r2SCAN run on ScNbMnFe (P4/nmm) finished: total magnetic moment per atom = 0.46 μB per atom
PBEsol+DMFT run on NiTaTe₅ (Cmcm, no. 63) finished: maximum dynamically screened moment of a d shell in the paramagnetic state = 0.056 μ_B, largest instantaneous d-electron local moment = 0.998 μ_B, mass enhancement m*/m = 1.053